DFT results

barium hexafluorostannate [R-3], K$_{Ba}$ by r2SCAN with HSE06 band edges (remark: further charges may be stable) → emission FWHM at room temperature for electron capture in charge state 0 1.00 eV